Calculated properties

Formula	System	Method	Remark	Result
the aqueous cleavage of the Ge-Si bond of Ge(SiH3)(OH)F-SiH3 (a cluster model of SiGe) by HF	3 further explicit waters, etchant at 1 mol/L, associative path	PBE0-D3(BJ)/SMD//B3LYP-D4	this method missed its lab check; in ωB97M-V/SMD it lies below a neighboring minimum, so is no barrier from that side	Gibbs free energy of the first transition state (Ge-F bond formation and H transfer) relative to the separated reactants at 25 °C 29.1 kJ/mol
the aqueous cleavage of the Si-O bond of Si(CH3)2(OH)-OSi(OH)3 (a cluster model of a low-k organosilicate) by water (helped by NH3)	3 further explicit waters, etchant at 1 mol/L, associative path	LC-ωPBE-D3(BJ)/SMD//B3LYP-D4	this method missed its lab check; in ωB97M-V/SMD it lies below a neighboring minimum, so is no barrier from that side	Gibbs free energy of the first transition state (Si-O bond formation and H transfer) relative to the separated reactants at 25 °C 66.7 kJ/mol
aqueous hydrolysis of the Si–O bond in the Ga silicate model cluster Si(OH)3-OGa(OH)2(H2O) with the assistance of H3PO4	1 M etchant, 3 more waters treated explicitly, associative channel	ωB97M-V/SMD//B3LYP-D4	this method missed its lab check; includes the metal's uptake of water; the metal may hold too few waters; forms with a further bridge, which can be much lower, were left out	Gibbs free energy of the first transition state (Si-O bond formation and 2 H transfers) relative to the separated reactants at 25 °C 44.5 kJ/mol; ΔGIM relative to the sum of the isolated reactants (adduct intermediate, T = 25 °C) 19.3 kJ/mol; relative free energy of TS2 at 25 °C (Si-O cleavage, separated reactants taken as zero) 31.5 kJ/mol
hydrolytic cleavage of the silicon–oxygen bond of the SiO2 model compound SiF3-OSiH3 by H3O⁺ in aqueous acid	1 M etchant, 2 more waters treated explicitly, associative channel	ωB97M-V/SMD//B3LYP-D4	this method missed its lab check; the vibrations don't confirm a saddle; probably too high, as the hydronium must stay beside the bond	Gibbs free energy of the first transition state (Si-O bond formation) relative to the separated reactants at 25 °C 59.5 kJ/mol